VMo2WS6O2 (space group Cm)
functional: PET-OMAD-S (machine-learned potential)
remark: doubtful: it includes the strain energy of another functional's geometry
energy of mixing from WMo2VS8 and WMo2VO8 in the Cm structure: 52.57 meV/atom